Calculated properties

According to r²SCAN, Nd3AlO6 (space group Cmc21) has a dh of 1.5 pC/N, a minimum principal piezoelectric strain coefficient for a field along the polar axis of -0.81 pC/N, a largest shear component of the piezoelectric tensor dij of 6.2 pC/N and a max. thickness-shear k² of 1.4 %.
According to AMSET without the carriers' screening of phonons (r2SCAN's bands fitted to HSE06's, with spin-orbit coupling), Sn2SiS6 (space group C2/c) has a p-type carrier mobility at 600 K computed with AMSET of 1 cm2/V·s, a p-type PF_max (AMSET, 600 K) of 1.8 μW/(cm K²), a Seebeck coefficient calculated with AMSET at 600 K and a hole concentration of 10¹⁹ cm⁻³ of 474 μV/K, a p-type zT_max at 600 K for an assumed κ_lat of 0.10, a hole mobility μh at 600 K along the second-highest-mobility axis (AMSET) of 2 cm2/V·s and a Fröhlich scattering rate for holes in the pristine material at 600 K of 504.8 per ps.